First-principles data

With HISS, we obtain for the (110) surface of Nb$_{5}$Mn$_{4}$Ru in P4/mmm (film thickness 8.6 Å) (remark: doubtful: the cells may be in different spin or electronic states, so their differences needn't come from the stated change) a near-Fermi-level density of states (DOS, window half-width ≈ 0.2 eV) of 0.405 states/eV per atom.